{"formula": "adsorbed AlClI₃ on Al-terminated Ni₂Al₃(10-11)", "xc": "rev-vdW-DF2", "remark": "an adsorbate has partly split; some starts fell apart, so it may be short-lived", "minimum Al-Al bond length between adsorbate and surface [Å]": 2.49, "smallest bond length between Cl of the adsorbate and Al of the surface [Å]": 2.45, "smallest bond length between I of the adsorbate and Al of the surface [Å]": 2.67, "intramolecular Al–Cl bond length of the adsorbed species [Å]": 2.36, "maximum Al-I bond length within the adsorbate [Å]": 3.19}